First-principles data

PBEsol predicts that Mg6Si2N(1 1 1) surface in Fm-3m (14.6 Å film) has a surface energy σ of 0.81 J m-2.